DFT results

| Formula | Symmetry | Functional | net magnetization [Bohr magnetons per atom] |
|---|---|---|---|
| orthorhombic La-Ni-Al compound La₅Ni₂Al₃ | Cmcm | DFT-r2SCAN | 0.00 |